Simulation summary

| Formula | Space group | System | Theory | Remark | Result |
|---|---|---|---|---|---|
| ordered Sn0.75Ge0.25S2 | - | 2D form, +3% uniaxial strain along the shortest lattice vector | PW91 | - | electron effective mass 0.42 m_e |
| ordered Sc0.25In0.75N | No. 221 | biaxial ε∥ = -1.5%, (001) plane | MACE-MPA-0+D3(BJ) (machine-learned potential) | - | volume 12.2 Å³/atom |
| CaZn2P2 | No. 164 | biaxial ε∥ = +0.75%, (11-20) plane | HSE06@PBE | - | calculated smallest direct gap 1.889 eV |
| KBaI3 | No. 148 | - | PBEsol+D3 | - | calculated band gap 4.02 eV |
| Pb4SnS5 | No. 139 | under 2 GPa pressure | GGA-PBE | - | volume 25.8 Å³/atom |
| ordered ZnTe0.75Se0.25 | No. 215 | - | PET-OMAD-S (machine-learned potential) | - | bulk modulus 51 GPa |
| ordered InTe0.25Se0.25S0.5 | - | 2D form | HSE06@PBE | doubtful | electron affinity 4.03 eV |
| PbHgS2 | P3m1 | - | r2SCAN+D3(BJ) | doubtful | formation energy -0.27 eV/atom |
| HfZr2MoC2N2 | No. 8 | biaxial ε∥ = +0.75%, (001) plane | revTPSS | - | calculated band gap 0.00 eV |
| Li6CuZn | No. 187 | - | PET-OMAD-S (machine-learned potential) | - | lowest optical phonon at the zone centre (negative if imaginary) 69.38 cm⁻¹ |
| GeSi2N4 | No. 74 | biaxial ε∥ = +1.6%, (001) plane | GFN1-xTB (tight binding) | - | hole mass (harmonic mean over directions) 1.428 m_e; energy relative to the unstrained cell 6.237 meV/atom; mean in-plane stress, positive in tension 6.418 GPa |
| WSiC2 | No. 156 | - | GGA-PBEsol | - | volume 11.5 Å³/atom |